DFT results

Compound	Space group	System	Theory	A$_{iso}$(¹³C) [MHz]	Dipolar ¹³C hyperfine coupling constant T (A∥ = a$_{iso}$ + 2T) [MHz]	net spin within the atom's Voronoi cell [electrons]	Spin-up minus spin-down s occupation in the atom's PAW sphere [electrons]	p-projected spin magnetization within the atom's PAW sphere [electrons]
carbon	Fd$\bar{3}$m, cubic	F$_{C}$ defect, charge -1, spin 1, about C3v symmetry, nucleus: C with 4 C at 1.48 to 1.56 Å, 1.48 Å from the atom with the most spin, mean of 6 alike	HSE06	-10.7	0.63	-0.005	-0.003	-0.013
4H-silicon carbide	P6$_{3}$mc, hexagonal	Ni$_{Si}$ defect, 4H polytype, charge +1, spin 1/2, on the hexagonal site of Si, about Cs symmetry, nucleus: C with 4 Si at 1.88 to 1.89 Å, 4.75 Å from the atom with the most spin	HSE06	8.43	2.20	0.019	0.001	0.010